Computed values

trigonal NaGd3N2F4 (P-3m1, #164); GGA-PBE; calculated electronic band gap 1.74 eV
NiMnI2 (R3m); HSE; calculated electronic band gap 1.27 eV
orthorhombic HgTlAs (Pnma, #62); HSE; calculated electronic band gap 0.00 eV
W3Ni3SiP2 (P-62m); r²SCAN; calculated electronic band gap 0.00 eV
rhombohedral Ba3Er4O9 (R32, #155); HSE (remark: 4f levels left out); calculated electronic band gap 4.83 eV
monoclinic Ba7PdZn (C2/m, #12); r²SCAN; calculated electronic band gap 0.00 eV
monoclinic SrSn(PO4)2 (C2/c, #15); HSE; calculated electronic band gap 5.86 eV; vs observed: SrSn(PO4)2 (phase not stated): optical gap = 3.76 eV (UV absorption edge, UV-Vis absorption)
monoclinic BaCuGa3N4 (Cm, #8); r²SCAN; calculated electronic band gap 0.37 eV
triclinic Cs2Tl4SbF9 (P1, #1); an optimally tuned hybrid with spin-orbit coupling; calculated electronic band gap 5.31 eV
monoclinic Mn2HF3 (Cc, #9); r2SCAN+U; calculated electronic band gap 3.25 eV
KSi3O2N3 (R3); HSE; calculated electronic band gap 5.88 eV
trigonal Cs3As5O9 (P31m, #157); HSE; calculated electronic band gap 4.45 eV
monoclinic Sm2(CN2)3 (C2/m, #12); HSE (remark: 4f levels left out); calculated electronic band gap 3.65 eV
cubic LiGaSi (F-43m, #216); GGA-PBE; calculated electronic band gap 0.21 eV
orthorhombic Cu2SiH2S4 (Fmm2, #42); HSEsol; calculated electronic band gap 2.78 eV
ScAlSi (I41md); r²SCAN; calculated electronic band gap 0.00 eV